First-principles data

compound  space group  experiment  theory  result
Zn(OH)2·H2O  P1  -  DFT (r2SCAN)  density 2.54 g/cm³; energy above competing phases 31 meV/atom; cohesive energy 3.58 eV/atom
Br1 Ca1 Cs1 I3 Na1  Pnma  -  DFT (r2SCAN)  density 3.81 g/cm³; energy above competing phases 26 meV/atom; cohesive energy 3.10 eV/atom
Ge1 Lu1 Ni2 Sn1 V1  P-4m2  -  hybrid DFT (HSE06)  density 8.40 g/cm³
Al1 Re1 Sc2  Fm-3m  -  DFT (r2SCAN)  density 7.01 g/cm³; energy above competing phases 122 meV/atom; cohesive energy 5.09 eV/atom; states at Fermi level 0.50 per eV per atom
titanium(II) selenide (TiSe)  R-3m  -  DFT (r2SCAN)  density 6.10 g/cm³; energy above competing phases 36 meV/atom; cohesive energy 4.85 eV/atom; states at Fermi level 0.23 per eV per atom
Ca4 Dy1 O5  P63/mmc  -  DFT (r2SCAN)  density 4.84 g/cm³; energy above competing phases 43 meV/atom
C3 N1 Sc3 Zr1  Pm-3m  -  DFT (r2SCAN)  density 4.57 g/cm³; cohesive energy 6.58 eV/atom; states at Fermi level 0.52 per eV per atom
Li1 Nb3  Cmme  -  DFT-PBEsol  density 6.68 g/cm³; energy above competing phases 49 meV/atom; states at Fermi level 1.11 per eV per atom
C1 Te1 Y2  R-3m  -  r2SCAN+rVV10  density 5.94 g/cm³; energy above competing phases 6 meV/atom; cohesive energy 5.84 eV/atom; states at Fermi level 0.08 per eV per atom
Cr1 N3 Re4  P-6m2  -  revTPSS  density 16.53 g/cm³; states at Fermi level 0.57 per eV per atom
CsSbTe4  P-1  -  r2SCAN+rVV10  density 5.35 g/cm³; cohesive energy 2.64 eV/atom
Ba3 La1 O12 Ti4  P63/mmc  -  DFT (r2SCAN)  density 6.00 g/cm³; energy above competing phases 20 meV/atom; cohesive energy 6.58 eV/atom; states at Fermi level 0.17 per eV per atom
Cl6 Ge3 Te2  P21/c  -  r2SCAN+rVV10  density 3.18 g/cm³; energy above competing phases 48 meV/atom; cohesive energy 3.04 eV/atom
Cs1 Li1 Te3 Y1  Cmcm  -  optB86b-vdW  density 4.88 g/cm³; energy above competing phases 101 meV/atom; states at Fermi level 0.81 per eV per atom
Hg1 Mg1 Sn1  F-43m  -  r2SCAN+rVV10  density 7.37 g/cm³; energy above competing phases 136 meV/atom; cohesive energy 2.03 eV/atom; states at Fermi level 0.22 per eV per atom
Ac3 S4  Pnma  -  r2SCAN+rVV10  density 6.81 g/cm³; energy above competing phases 28 meV/atom; cohesive energy 5.85 eV/atom; states at Fermi level 0.13 per eV per atom
Ir3 Si2  P-3m1  Ir3 Si2 (hexagonal, P63/mmc): density = 15.22 g/cm³  DFT (r2SCAN)  density 14.89 g/cm³; energy above competing phases -66 meV/atom; cohesive energy 6.82 eV/atom; states at Fermi level 0.20 per eV per atom
Ba1 Na2 Nb4 O8  P63/mmc  -  r2SCAN+rVV10  density 5.86 g/cm³; energy above competing phases 100 meV/atom; cohesive energy 6.24 eV/atom
Co1 Ge1 Ni1 Sb1 Zr2  I212121  -  DFT (r2SCAN)  density 7.71 g/cm³; energy above competing phases 25 meV/atom; cohesive energy 5.32 eV/atom
Al4 Co1  Cmmm  -  DFT (r2SCAN)  density 3.71 g/cm³; energy above competing phases 72 meV/atom; cohesive energy 4.05 eV/atom; states at Fermi level 0.20 per eV per atom
Bi2 In1 La1  P21/m  -  DFT (r2SCAN)  density 8.76 g/cm³; energy above competing phases 6 meV/atom; cohesive energy 3.42 eV/atom; states at Fermi level 0.28 per eV per atom
Y3BiMgSe3  P4/mmm  -  r2SCAN+rVV10  density 6.05 g/cm³; cohesive energy 4.78 eV/atom; states at Fermi level 0.301 per eV per atom
As1 Hf2 N2  R-3m  -  vdW-DF3-opt2  density 10.04 g/cm³; energy above competing phases 414 meV/atom; states at Fermi level 0.30 per eV per atom
HgZn3(CN2)4  I-42m  -  DFT (r2SCAN)  density 4.12 g/cm³; energy above competing phases 134 meV/atom; cohesive energy 4.57 eV/atom